Crystal	Case	Functional	Remark	Result
amorphous In-Ga-Zn-O (In:Ga:Zn = 10:1:1)	H atom (neighbours Zn at 1.75 Å (which has 4 O), In at 2.23 Å (5 O); nearest O at 2.20 and 2.45 Å) with the most spin in its sphere at interstitial H (charge 0; as H on metal; nearest metals Zn at 1.7 Å, In at 2.2 Å, In at 2.8 Å, In at 3.0 Å and Ga at 3.2 Å)	HSE06 on r2SCAN geometries	a learned potential made the glass; the structure isn't a minimum in HSE06; this form is never the stable one in HSE06	Fermi contact term of the ¹H hyperfine interaction 885 MHz; ¹H HFCC (smallest-magnitude principal component) 882 MHz; ¹H HFCC (intermediate-magnitude principal component) 883 MHz; principal hyperfine parameter A_ii of ¹H (largest in magnitude) 889 MHz
decomposition of adsorbed CCHC(O)CHC to adsorbed CCHCO and adsorbed CHC on the Rh(211) surface	-	harmonic transition-state theory on rev-vdW-DF2	this method missed its lab check on barriers	lg(k_fwd/s⁻¹) at 200 °C 8.0; lg(k_fwd/s⁻¹) at 300 °C 8.9; lg(k_fwd/s⁻¹) at 400 °C 9.6; log₁₀(k_−1/s⁻¹), reverse step, per site with θ = 1 for each reacting adsorbate, T = 300 °C 2.0